DFT results

r²SCAN with spin–orbit coupling run on Al2Ca5Sb6 (space group Pbam) (remark: The undoped crystal's own electrons and holes change the coefficient by 10 μV/K or more up to 10¹⁹ per cm³ at 600 K and up to 10²⁰ at 900 K, and the second set's often at heavier doping and lower temperature too. Those values hang on the gap, and on giving electrons and holes the same relaxation time. r2SCAN usually makes a gap too narrow. HSE06 gives these bands a gap of 0.55 eV) finished: number density of carriers of each sign without doping at 300 K = 4.4e+16 per cm³, number density of carriers of each sign without doping at 600 K = 3.3e+18 per cm³, number density of carriers of each sign without doping at 900 K = 1.8e+19 per cm³